When a W atom occupying a La lattice site (WLa) in hexagonal lanthanum oxide is calculated with DFT (r2SCAN) (remark: the spin is unsure), the unpaired electron count at charge +3 is 0.0, the unpaired electron count at charge +2 is 1, the unpaired electron count at charge 0 is 1, the unpaired electron count at charge -1 is 2, the unpaired electron count at charge -3 is 0.0 and the μ_W in the PAW sphere at defect charge state q = +2 is 0.82 μ_B.
When a Ge atom occupying an Al lattice site (GeAl) in aluminum antimonide (F-43m, No. 216) is calculated with r²SCAN+rVV10, the unpaired electron count at charge +1 is 0.0, the unpaired electron count at charge 0 is 1 and the unpaired electron count at charge -1 is 0.0.